Calculated properties

NaSb3O4Br2 [Amm2]
functional: r2SCAN
splitting of the top two valence bands: 0.65 eV

Ta2CuZn [#99]
functional: r2SCAN
formation energy from the elements: 0.0 eV atom⁻¹

Nb2VCo9 [P4/mmm]
functional: r2SCAN
calculated energy gap: 0.0 eV

FeNi4Rh [#38]
functional: r2SCAN
remark: metallic, and in good metals electrons carry most of the heat
K/μ: 2.56
v_l: 5.92 km s⁻¹
transverse sound velocity: 3.00 km s⁻¹
Debye sound velocity v_D: 3.36 km s⁻¹
Debye characteristic temperature: 445 K
κ_min: 1.3 W/(m·K)

Na2NiV2O4F6·2H2O [#14]
functional: r2SCAN+U
EFG tensor eigenvalue V_zz for Na: 0.79 ×10²¹ V/m²
asymmetry parameter η of the Na EFG tensor: 0.16
size of the Na NMR quadrupolar coupling C_Q: 1.98 MHz
highest ν_NQR(Na): 0.997 MHz
EFG tensor eigenvalue V_zz for Ni: -2.38 ×10²¹ V/m²
asymmetry parameter η of the Ni EFG tensor: 0.47

Cs5Tc2N6 [#15]
functional: r2SCAN+rVV10
average volume per atom: 25 Å³ per atom

Rb3Cr2NpSe6 [#12]
functional: r2SCAN+rVV10
effective mass m_n* for electrons 19° away from [10−1]: 1.8 m0
effective electron mass in the b direction: 2.6 m0
effective mass m_n* for electrons 8° away from [101]: 5.1 m0

Sm3Cu3Sb4 [I-43d]
functional: r2SCAN
electron DOS effective mass: 0.39 m0
effective density of states at the conduction band edge at 300 K: 6.1e+18 per cm³
energy difference between the first and second conduction bands: 0.00 eV
effective mass of holes: 0.86 m0
m_h* (DOS): 3.8 m0
N_V (300 K): 1.9e+20 per cm³